Simulation summary

ZrMoP₂Cl₂, atomically thin sheet / r²SCAN / mean distance to the nearest neighbour 2.462 Å / height between the outermost atoms 3.381 Å / lattice constant a 3.457 Å / lattice constant b 6.181 Å / mean distance from the Mo site to its 6 nearest neighbours 2.548 Å
LiInCl₄ (R-3m), at 2 GPa / PET-OMAD-S (machine-learned potential) (remark: without LO-TO splitting) / highest zone-center phonon frequency 347 cm-1